formula; system; theory; remark; result
t-zirconium dioxide; Rh_Zr; r2SCAN; -; "rhodium Bader net charge at a total defect charge of +4 2.07 e; rhodium Bader net charge at a total defect charge of +3 1.93 e; rhodium Bader net charge at a total defect charge of +2 1.73 e; rhodium Bader net charge at a total defect charge of +1 1.89 e; rhodium Bader net charge at a total defect charge of 0 1.68 e; rhodium Bader net charge at a total defect charge of -1 1.40 e"
Rh(111) with an adatom; added Rh atom (originally bonded to 3 Rh), 1.55 nm² cell; r2SCAN+rVV10; r2SCAN+rVV10's magnetism here may be an artefact; "net Bader charge on the Rh atom 0.04 e; shortest bond length between the Rh atom and the surface 2.48 Å"